* CoAl in Pm-3m, No. 221, (100) equi-biaxial tensile straining with free Poisson relaxation perpendicular to the plane: DFT (r2SCAN) (remark: not checked against measurements; run without spin, though a magnetic state lies lower at the highest stress; approximate; only a few wavevectors were tested) critical true stress σc (elastic instability occurs first) 18.8 GPa, biaxial engineering strain at first instability 5.8 %
* beta-Ga2O3, complex formed by a substitutional Fe impurity at the Ga site and a substitutional Zn impurity at the Ga site, charge +2, spin 3, on the Ga site with 4 O at a mean 1.84 Å and the Ga site with 6 O at a mean 2.00 Å, about C1 symmetry, nucleus: O with 2 Ga at 1.82 to 1.96 Å and 1 Fe at 1.98 Å, 1.98 Å from the atom with the most spin: hybrid DFT (HSE06) (remark: the ground state is unsure) ¹⁷O hyperfine coupling (Axx + Ayy + Azz)/3 -13.8 MHz, ¹⁷O anisotropic HFCC A_aniso (A∥ = A_iso + 2A_aniso) -2.48 MHz, ¹⁷O quadrupolar coupling constant CQ 4.90 MHz, quadrupole asymmetry parameter 0.60, spin-up minus spin-down electron count in the atom's Voronoi cell 0.165 electrons, s-orbital spin population in the atom's PAW sphere 0.010 electrons
* amorphous In-Zn-O with In:Zn = 1:1, O atom (bonded to 1 In and 2 Zn at 1.87 to 2.04 Å), undefected host, quenched structure no. 7: r2SCAN with semicore states (remark: such values missed their lab check; a learned potential made the glass) ¹⁷O quadrupole coupling C_Q (eQV_zz/h) 3.49 MHz
* atomic B on the N-terminated ε-TaN(10-11) surface, B areal density 1.2 nm⁻², minimum-energy site: rev-vdW-DF2 maximum atomic displacement d_max in the host 0.28 angstrom, lattice distortion energy of the host 1.18 eV
* a-InGaZnO4 (cooling rate 270 K/ps), O atom (bonded to 1 In and 2 Ga; 3.25 Å from the defect) at an O vacancy with one H 2.3 Å away (charge -1; as H on metal; the missing O was bonded to 2 In and 2 Zn; the metals nearest to the vacant site are Zn at 1.6 Å, In at 1.8 Å, Zn at 1.9 Å, In at 2.3 Å and Ga at 3.4 Å): DFT (r2SCAN) (remark: not checked against measurements; a learned potential made the glass; it may ionize in a larger cell; metals trap two of the electrons, and in HSE06 such forms are almost never as stable as charge +1; without the cell's charged background, about 0.2 eV higher per unit of positive charge; with the core hole its sign may differ) initial-state O 1s binding energy relative to the average for oxygen in the defect-free film -0.37 eV, O 1s binding energy shift in the initial-state approximation, relative to the same atom without the defect -0.13 eV
* a-In–Ga–Zn–O with cation ratio In:Ga:Zn = 1:3:2, O atom (bonded to 3 Ga; 2.86 Å from the defect) at an O vacancy (charge +2; the missing O was bonded to 3 Ga; nearest metals Ga at 1.9 Å, Ga at 2.1 Å, Ga at 2.4 Å, Ga at 3.3 Å and Ga at 3.3 Å): DFT (r2SCAN) (remark: not checked against measurements; a learned potential made the glass; includes a lasting rearrangement of the glass; without the cell's charged background, about 0.2 eV higher per unit of positive charge; with the core hole its sign may differ) initial-state O 1s binding energy relative to the average for oxygen in the defect-free film 0.53 eV, O 1s binding energy shift in the initial-state approximation, relative to the same atom without the defect -0.20 eV
* amorphous Ga-Zn-O with Ga:Zn = 2:1, O atom (bonded to 2 Ga and 1 Zn; to 2 Ga without the defect; 2.66 Å from the defect) at interstitial H (charge -1; as H on metal; nearest metals Zn at 1.6 Å, Ga at 1.8 Å, Ga at 2.9 Å, Zn at 3.1 Å and Zn at 3.2 Å): LAK on r2SCAN geometries (remark: such values missed their lab check; a learned potential made the glass; usually not the lowest form at this charge) ¹⁷O quadrupole coupling C_Q (eQV_zz/h) -4.64 MHz
* bixbyite-structure Y2O3(111) surface hydroxylated with 3.1 bridge-bonded OH per nm², reaction O-H* + SiH3(NiPr2) → O-SiH3* + HNiPr2 (first ligand exchange), 1.94 nm² surface cell: rev-vdW-DF2//r2SCAN+rVV10 (remark: not checked against measurements) adsorption energy before reaction (negative if bound) -1.05 eV, ΔE_rxn from the separated reactants to the separated products 0.01 eV, best-site reaction energy including product desorption, from separated reactants to separated products (best of the sites found) -0.92 eV, ΔE_rxn from the separated reactants to the adsorbed products, prior to desorption -0.72 eV, ΔE_des of the gaseous product 0.72 eV
* adsorbed AlI4 → adsorbed AlI3 + adsorbed I on η2-CuAl(001) with Al/Cu termination, lattice axes labelled so that b < c < a: harmonic transition-state theory on RPBE//rev-vdW-DF2 log10 of the forward rate constant in s⁻¹ at 200 °C 11.8, log10 of the forward rate constant in s⁻¹ at 300 °C 11.9, log10 of the forward rate constant in s⁻¹ at 400 °C 11.9, base-10 logarithm of the per-site reverse rate constant in s⁻¹ at 300 °C and unit coverages 9.1
* wurtzite GaN in P63mc, K on Ga's site, charge -1, spin 1/2, about Cs symmetry: PBEsol on HSE06 geometries total spin population on the Ga atoms 0.00 electrons, total spin population on the K atoms 0.04 electrons, total spin population on the N atoms 0.95 electrons
* the gas-phase protolysis BBr(NH2)2 + NH3 → B(NH2)3 + HBr: ωB97M-V//ωB97X-D3(BJ) ΔrH(298 K) 6.6 kJ/mol, Gibbs free energy of the products relative to the reactants at 100 °C and 1 bar 2.2 kJ/mol, Gibbs free energy of the products relative to the reactants at 200 °C and 1 bar 1.5 kJ/mol, Gibbs free energy of the products relative to the reactants at 300 °C and 1 bar 0.7 kJ/mol, Gibbs free energy of the products relative to the reactants at 400 °C and 1 bar -0.1 kJ/mol
* corundum (Al2O3), interstitial P: G0W0@r2SCAN + r2SCAN relaxation energies (remark: a lower state may be missing; the guest may have taken a host atom's site; the host's gap may be too narrow; not converged with the cell's size; not checked against measurements) E(-1/-3) - E_VBM 6.94 eV